Computed values

SevenNet-l3i5 (machine-learned potential) run on RhCu [P-6m2] finished: bulk modulus B = 198 GPa